rev-vdW-DF2 run on acetylacetonate species Rh(C2H4)(acac) adsorbed on the (100) face of rhodium, acac: acetylacetonate finished: minimum Rh-Rh bond length between adsorbate and surface = 2.52 Å, minimum adsorbate–surface C–Rh distance = 2.17 Å, minimum adsorbate–surface O–Rh distance = 2.01 Å, longest Rh-C bond length in the adsorbate = 2.15 Å, longest C-C bond length in the adsorbate = 1.52 Å, Rh-O bond length of the adsorbed species = 2.22 Å